compound & system & functional & remark & result \\
\hline
Nb(110) with 3.3 F per nm² on its terrace & etch step *NbF3 + *F → NbF4(g) (the Nb is an adatom, and takes F from the terrace), 1.23 nm² cell & r2SCAN+rVV10 & not checked against measurements; the open-shell product is less sure & E$_{des}$ of the product from its lowest-energy adsorbed state found 3.80 eV \\
Ru(0001) bearing 1.0 terrace Br per nm² & etch step *Ru + *Br → RuBr(g) (the Ru is an adatom, and takes Br from the terrace), 1.01 nm² cell & r2SCAN+rVV10 & not checked against measurements; a structure isn't fully relaxed; the open-shell product is less sure & energy change on desorption of the gaseous product 5.38 eV \\
hydroxylated anatase TiO2(001), with 4.7 terminal OH per nm² & reaction O-H* + AlMe3 → O-AlMe2* + CH4 (first ligand exchange), 1.28 nm² cell & rev-vdW-DF2//r2SCAN+rVV10 & not checked against measurements; includes a rearrangement after desorption; other bonds change too & ΔE$_{des}$ of the gaseous product -0.19 eV \\
α-cristobalite SiO2(101) with 4.9 single silanols per nm² & etch step (*O)2SiF2 + HCl(g) + H2O(g) → (*O)SiClF2 + *OH + H2O(g) (HCl breaking the Si-O back bond, with H2O as the proton's relay; once the site has reacted with 1 HF), 1.63 nm² cell & HSE06-D3(BJ)//r2SCAN+rVV10 & not checked against measurements; a better way to the gas may need less & energy change on desorption of the gaseous product 0.63 eV \\
OH-covered m-HfO$_2$(001) with 7.6 nm⁻² bridge-bonded OH & etch step *Hf + *OH + HF(g) → *Hf-F + H2O(g) (HF turning OH into H2O), 1.06 nm² cell & RPBE//r2SCAN+rVV10 & not checked against measurements; a better way to the gas may need less & energy change on desorption of the gaseous product -0.02 eV \\
H-covered Si(001)-2×1, with its top layer of Ge & reaction H* + H* → H2(g) (recombinative desorption; both atoms leave one Ge atom) with both atoms from the first of two neighbouring top atoms that aren't dimerised (GeH-H and GeH-H), 2.36 nm² cell & ωB97M-V//r2SCAN+rVV10 with a CCSD(T) cluster correction & not checked against measurements; includes a rearrangement after desorption & ΔE$_{des}$ of the gaseous product -0.20 eV \\
a-Si$_3$N$_4$ slab carrying 4.3 F and 4.3 NH per nm² of surface & etch step (*N)2SiF2 + HF(g) + H2O(g) → (*N)SiF3 + *NH + H2O(g) (HF breaking the Si-N back bond, with H2O as the proton's relay; once the site has reacted with 1 HF), at the Si that starts bonded to F at 1.58, F at 1.58, N at 1.72 and N at 1.74 Å, whose 1.72 Å bond breaks, 1.16 nm² cell & r2SCAN+rVV10 & not checked against measurements; a better way to the gas may need less; its edge-sharing tetrahedra may be unusually reactive; one patch of a glass that a learned potential made; one site of one small amorphous model; the surface is metastable, as it has a lower form & E$_{des}$ of the gaseous product 0.51 eV \\
Mo(110) bearing 3.6 terrace Cl per nm² & etch step *MoCl3 + *Cl → MoCl4(g) (the Mo is an adatom, and takes Cl from the terrace), 1.12 nm² cell & RPBE//r2SCAN+rVV10 & not checked against measurements; a structure isn't fully relaxed; its electronic state is in doubt; the open-shell product is less sure & energy change on desorption of the gaseous product 3.24 eV \\
(110) surface of NiAl with 1.1 terrace F per nm² & etch step *Ni + *F → NiF(g) (the Ni is an adatom, and takes F from the terrace), 0.92 nm² cell & rev-vdW-DF2//r2SCAN+rVV10 & not checked against measurements; the open-shell product is less sure & energy change on desorption of the gaseous product 3.78 eV; E$_{des}$ of the product from its lowest-energy adsorbed state found 4.11 eV \\
Si(001)-(2×1)-H surface, one As atom located just below the surface reaction site & reaction H* + H* → H2(g) (recombinative desorption) at neighbouring atoms of two dimers in one row (Si-H and Si-H), 2.36 nm² cell & HSE06-D3(BJ)//r2SCAN+rVV10 & not checked against measurements & ΔE$_{des}$ of the gaseous product 0.07 eV \\
chlorine-covered silicon (001) 2×1 surface & reaction GeH4(g) + Cl* → GeH3* + HCl(g) (exchange with a surface group; the two bonds swap partners) at a surface Si atom, 2.36 nm² cell & r2SCAN+rVV10 & not checked against measurements; includes a rearrangement after desorption & ΔE$_{des}$ of the gaseous product -0.12 eV \\
a-Al$_2$O$_3$ slab with 7.2 surface OH per nm² & reaction Ru(cymene)(chd) → Ru(cymene)* + chd (Ru(cymene)(chd) = (1,3-cyclohexadiene)(p-cymene)ruthenium), 1.11 nm² cell & rev-vdW-DF2//r2SCAN+rVV10 & not checked against measurements; one patch of a glass that a learned potential made; other bonds change too; the adsorbed product is no minimum; the slab has a lower form & gaseous product desorption energy 0.88 eV \\
(110) face of germanium capped with chlorine atoms & reaction GeH4(g) + Cl* → GeH3* + HCl(g) (exchange with a surface group; the two bonds swap partners) at a surface Ge atom, 1.36 nm² cell & rev-vdW-DF2//r2SCAN+rVV10 & not checked against measurements; a state may be no true minimum; includes a rearrangement after desorption; includes the strain of a crowded layer & ΔE$_{des}$ of the gaseous product -2.01 eV \\
H/Al$_{0.25}$Ga$_{0.75}$N(000$\bar{1}$) & reaction Mg(C5H5)2(g) + H* → MgC5H5* + C5H6(g) (exchange with a surface group; the molecule's C atom bonds to the surface group's H atom, and the rest of the molecule stays on the surface) at a surface N atom, H on three top atoms in four, 1.04 nm² cell & ωB97M-V//r2SCAN+rVV10 & not checked against measurements; includes a rearrangement after desorption; one random arrangement of the alloy & ΔE$_{des}$ of the gaseous product -0.28 eV \\
pristine InP(110) surface & etch step *In + *PH2 + HCl(g) → *In-Cl + PH3(g) (HCl turning PH2 into PH3; once the site has reacted with 2 HCl), 1.47 nm² cell & r2SCAN+rVV10 & not checked against measurements; a better way to the gas may need less; the reference surface relaxed to a lower form & energy change on desorption of the gaseous product 0.13 eV \\
bare AlN(10-10) & etch step *NH2 + *NH → *N + NH3(g) (NH3 forming from NH2 and a neighbouring NH; once the site has reacted with 3 HCl), 0.93 nm² cell & RPBE//r2SCAN+rVV10 & not checked against measurements; a better way to the gas may need less & energy change on desorption of the gaseous product 0.74 eV \\
Ir(111) with 1.0 Cl per nm² on its terrace & etch step *IrCl2 + *Cl → IrCl3(g) (the Ir is an adatom, and takes Cl from the terrace), 1.02 nm² cell & r2SCAN+rVV10 & not checked against measurements; other bonds change too; the open-shell product is less sure & energy change on desorption of the gaseous product 4.38 eV; E$_{des}$ of the product from its lowest-energy adsorbed state found 4.71 eV \\
hydroxylated rutile SnO2(110), with 4.7 terminal OH and 4.7 bridging OH per nm² & reaction O-H* + SnI4 → O-SnI3* + HI (first ligand exchange), 1.29 nm² cell & RPBE//r2SCAN+rVV10 & not checked against measurements; includes a rearrangement after desorption; other bonds change too; sensitive to the slab's thickness & ΔE$_{des}$ of the gaseous product -0.47 eV \\
clean GaN(10$\bar{1}$0) & etch step *Ga + *NH2 + HF(g) → *Ga-F + NH3(g) (HF turning NH2 into NH3; once the site has reacted with 2 HF), 0.99 nm² cell & r2SCAN+rVV10 & not checked against measurements; a better way to the gas may need less & E$_{des}$ of the gaseous product 2.00 eV \\
model native oxide of Mo: a-MoO$_3$, 4.1 OH nm⁻² & reaction O-H* + HfCp(NMe2)3 → O-Hf(C5H5)(NMe2)2* + HNMe2 (HfCp(NMe2)3 = (cyclopentadienyl)tris(dimethylamido)hafnium), 1.46 nm² cell & HSE06-D3(BJ)//r2SCAN+rVV10 & not checked against measurements; one patch of a glass that a learned potential made & gaseous product desorption energy 0.69 eV \\
H/GaN(0001) (adsorbed H outside the reacting site, 1 In atom in the nearest like top-layer site not bonded to it) & reaction NH3(g) + CH3* → NH2* + CH4(g) (exchange with a surface group; the molecule's H atom bonds to the surface group's C atom, and the rest of the molecule stays on the surface) at a surface Ga atom, H on three top atoms in four, a neighbouring Ga bears H, 1.05 nm² cell & HSE06-D3(BJ)//r2SCAN+rVV10 & not checked against measurements; includes a rearrangement after desorption & ΔE$_{des}$ of the gaseous product -0.10 eV \\
LaF$_3$ surface with (0001) orientation & ligand transfer F* + SiHCl(CH3)2 → Cl* + SiHF(CH3)2, which hands Cl to a top La atom (originally bonded to 9 F), 1.33 nm² cell & r2SCAN+rVV10 & not checked against measurements; includes a rearrangement after desorption & energy change on desorption of the gaseous product -0.20 eV \\
hydroxylated m-ZrO$_2$(001) (7.5 bridging OH nm⁻²) & reaction O-H* + Zr(NMe2)4 → O-Zr(NMe2)3* + HNMe2 (first ligand exchange), 1.07 nm² cell & HSE06-D3(BJ)//r2SCAN+rVV10 & not checked against measurements; includes a rearrangement after desorption; other bonds change too & ΔE$_{des}$ of the gaseous product 0.02 eV \\
Si(001)-(2×1)-Cl surface, one P atom located just below the surface reaction site & reaction GeH4(g) + Cl* → H* + GeH3Cl(g) (exchange with a surface group; the two bonds swap partners) at a surface Si atom, 2.36 nm² cell & RPBE//r2SCAN+rVV10 & not checked against measurements; includes a rearrangement after desorption & ΔE$_{des}$ of the gaseous product -1.11 eV \\
otherwise bare Si(001)-2×1 with one Ga atom paired with the first atom in its dimer & reaction H* + H* → H2(g) (recombinative desorption) at neighbouring atoms of two dimers in one row (Si-H and Si-H), 2.36 nm² cell & HSE06-D3(BJ)//r2SCAN+rVV10 & not checked against measurements; a bare dimer is flat rather than buckled in some state; includes a rearrangement after desorption & ΔE$_{des}$ of the gaseous product -0.07 eV \\
Pt(111) with 8.4 F per nm² on its terrace & etch step *PtF5 + *F → PtF6(g) (the Pt is an adatom, and takes F from the terrace), 1.07 nm² cell & RPBE//r2SCAN+rVV10 & not checked against measurements; the open-shell product is less sure & E$_{des}$ of the product from its lowest-energy adsorbed state found 1.05 eV \\
otherwise H-terminated 4H-SiC(0001) with bilayer steps & reaction SiH2Cl* + H* → SiH2* + HCl(g) (elimination from an adsorbed fragment; the group's Cl leaves with the other site's H, and its Si atom bonds to that site) at an atom of a step's edge and a top atom bonded to it (C-SiH2Cl and Si-H), 2.62 nm² cell & rev-vdW-DF2//r2SCAN+rVV10 & not checked against measurements & ΔE$_{des}$ of the gaseous product 0.23 eV \\
otherwise clean Si(001)-2×1 with one Sn atom substituted at the nearest equivalent top-layer site that is not bonded to the site & reaction H* + H* → H2(g) (recombinative desorption) at neighbouring atoms of two dimers in one row (Si-H and Si-H), 2.36 nm² cell & RPBE//r2SCAN+rVV10 & not checked against measurements; a bare dimer is flat rather than buckled in some state; includes a rearrangement after desorption & ΔE$_{des}$ of the gaseous product -0.60 eV \\
amorphous InGaZnO4 with 6.9 OH per nm² & reaction O-H* + Ta(NtBu)(NEt2)3 → O-Ta(NtBu)(NEt2)2* + HNEt2 (first ligand exchange), 1.16 nm² cell & rev-vdW-DF2//r2SCAN+rVV10 & not checked against measurements; includes a rearrangement after desorption; one patch of a glass that a learned potential made & ΔE$_{des}$ of the gaseous product -0.07 eV \\